Calculated properties

HSE06 on r2SCAN+rVV10 geometries gives monoclinic ZrO₂, space group P21/c, with Ba on 3.12% and Ta on 6.25% of cation sites (stress-free, one quasi-random Zr29Ta2BaO64 cell) (remark: not checked against measurements) an E − E_Pca2_1 of -51.9 meV per formula unit.

r2SCAN predicts that N,F-codoped tetragonal Hf₀.₅Zr₀.₅O₂ (P42/nmc) with anion-site fractions of 1.56% N and 1.56% F (stress-free, one quasi-random Hf16Zr16O62NF cell) (remark: the same calculation in r2SCAN+rVV10 missed its lab check; the tetragonal cell has distorted in this method) has an E − E_Pca2_1 of 52.8 meV per formula unit.

HSE06 on r2SCAN+rVV10 geometries predicts that antipolar orthorhombic (Pbca) Hf0.25Zr0.75O2 with Gd on 6.25% of the cation sites and compensating vacancies on 1.56% of the O sites (stress-free, one quasi-random Zr23Hf7Gd2O63 cell) (remark: not checked against measurements) has an E − E_Pca2_1 of -4.7 meV per formula unit.

PBEsol predicts that centrosymmetric orthorhombic (Pbcn) Hf₀.₅Zr₀.₅O₂ with Mg dopants on 3.12% and Ta dopants on 6.25% of the metal sites (stress-free, one quasi-random Zr15Hf14Ta2MgO64 cell) (remark: not checked against measurements) has an E − E_Pca2_1 of 70.0 meV per formula unit.

HSE06 on r2SCAN+rVV10 geometries predicts that non-polar orthorhombic (Pbcn) Hf0.5Zr0.5O2 with Ge on 3.12% of the cation sites and Ce on 3.12% of the cation sites (stress-free, one quasi-random Hf15Zr15GeCeO64 cell) (remark: not checked against measurements) has an E − E_Pca2_1 of 11.1 meV per formula unit.

HSE06 on r2SCAN+rVV10 geometries predicts that antipolar orthorhombic (Pbca) ZrO2 with Sc on 12.5% of the cation sites and W on 6.25% of the cation sites (stress-free, one quasi-random Zr26Sc4W2O64 cell) (remark: not checked against measurements) has an E − E_Pca2_1 of 0.9 meV per formula unit.

HSE06 on r2SCAN+rVV10 geometries gives Sr/Mo-codoped HfO₂ in the antipolar Pbca phase, 6.25 cation% Sr and 6.25 cation% Mo (stress-free, one quasi-random Hf28Sr2Mo2O64 cell) (remark: not checked against measurements) an E − E_Pca2_1 of -5.2 meV per formula unit.

LDA gives tetragonal (P42/nmc) HfO2 with La on 3.12% of the cation sites and P on 3.12% of the cation sites (stress-free, one quasi-random Hf30LaPO64 cell) (remark: the same calculation in r2SCAN+rVV10 missed its lab check; the tetragonal cell is distorted, and is tetragonal only on average) an E − E_Pca2_1 of -20.4 meV per formula unit.